RPBE predicts that La22YThOTe46 (001) (P1, #1) has a non-dissociative NH3 adsorption energy with the RPBE functional of -0.75 eV. RPBE gives the (0001) surface of hexagonal Mn5Si3 (P63/mcm) a non-dissociative NH3 adsorption energy with the RPBE functional of -0.84 eV.